Simulation summary

Crystal  Symmetry  System  Functional  Remark  Formation energy [eV]
MgCd$_4$HgS$_6$  Cm, no. 8  neutral S vacancy (site 2 of 6), 36-atom cell, chemical potentials of the pure elements  PET-MAD-S 1.6+D3(BJ) (machine-learned potential)  -  3.30
ordered AlP$_{0.25}$As$_{0.75}$  Pmn2$_1$, no. 31  neutral As vacancy (site 3 of 3), 32-atom cell, chemical potentials of the pure elements  LDA  doubtful: it includes the strain energy of another functional's geometry  4.01
HfTa$_5$C$_5$  C2/m, no. 12  neutral B in an interstitial position, 33-atom cell, chemical potentials of the pure elements  HSE06  doubtful: it includes the strain energy of another functional's geometry  -1.34
SrAu$_{10}$Zn$_2$  P-1, no. 2  neutral Au vacancy (site 3 of 6), 26-atom cell, chemical potentials of the pure elements  HSE06  doubtful: it includes the strain energy of another functional's geometry  0.76
La3CrAlS7  P63  neutral La interstitial, 24-atom cell, from the pure elements  SCAN+rVV10  doubtful: it includes the strain energy of another functional's geometry  1.55
MgYSn2  I-42m  neutral Mg interstitial, 32-atom cell, from the pure elements  TM  doubtful: it includes the strain energy of another functional's geometry  0.80
Zr$_2$RuGe$_2$  P4/mbm, no. 127  neutral Zr vacancy, 30-atom cell, chemical potentials of the pure elements  GGA-PBEsol  -  3.35
La$_3$Pd$_2$CuIn$_3$  P31m, no. 157  neutral Cu-on-In antisite, 27-atom cell, chemical potentials of the pure elements  GGA-PBEsol  -  1.24
CrFe2GaC  P4/mmm  neutral C vacancy, 30-atom cell, from the pure elements  r²SCAN  -  0.09
FrY2F7  Cmmm  neutral F vacancy (site 3 of 3), 30-atom cell, from the pure elements  r²SCAN  -  6.75
CaCu6Si2  P4/mmm  neutral Si-on-Cu antisite (6-fold site), 36-atom cell, from the pure elements  GGA-PBEsol  -  -0.07
ordered ZnS$_{0.6}$Te$_{0.4}$  Cm, no. 8  neutral Te-on-S antisite (site 1 of 3), 30-atom cell, chemical potentials of the pure elements  r2SCAN+D4+SOC  doubtful: it includes the strain energy of another functional's geometry  0.80
Sc$_6$PtTe$_2$  P31m, no. 157  neutral N in an interstitial position, 27-atom cell, chemical potentials of the pure elements  r²SCAN  -  -2.16
Ga$_5$AlPSb$_5$  P1, no. 1  neutral P-on-Ga antisite (site 4 of 5), 24-atom cell, chemical potentials of the pure elements  GGA-PBEsol  doubtful  1.56
ordered Sn$_{0.125}$Ge$_{0.875}$  Imm2, no. 44  neutral Sn vacancy, 32-site supercell, μ_Ge at the Ge-rich limit  PET-MAD-S 1.6 (machine-learned potential)  -  2.71
RuCoCu$_2$Al$_6$  P3m1, no. 156  neutral Al vacancy (site 4 of 6), 40-atom cell, chemical potentials of the pure elements  SCAN+rVV10  doubtful: it includes the strain energy of another functional's geometry  3.40